According to r²SCAN, Sc3Bi2Se [P-3m1] has a density of 7.07 g/cm³, an energy above competing phases of 45 meV/atom, a cohesive energy of 4.32 eV/atom and a states at Fermi level of 0.35 per eV per atom.
According to r²SCAN+rVV10, rock-salt nickelous oxide has a density of 6.94 g/cm³, an energy above competing phases of -63 meV/atom and a cohesive energy of 5.09 eV/atom. In the lab, it shows a density of 6.809 g/cm³ (bunsenite, X-ray density) and a cohesive energy of 915 kJ/mol (heats of formation).
At the r²SCAN level, intermetallic Sc<sub>2</sub>Mg<sub>2</sub>Zr [I4/mmm] shows a density of 3.25 g/cm³, an energy above competing phases of 2 meV/atom, a cohesive energy of 3.47 eV/atom and a states at Fermi level of 0.76 per eV per atom.
According to r²SCAN+U, the rubidium chromium uranium oxide RbCrUO<sub>6</sub> [P2<sub>1</sub>/c] has a density of 5.33 g/cm³ and an energy above competing phases of -35 meV/atom.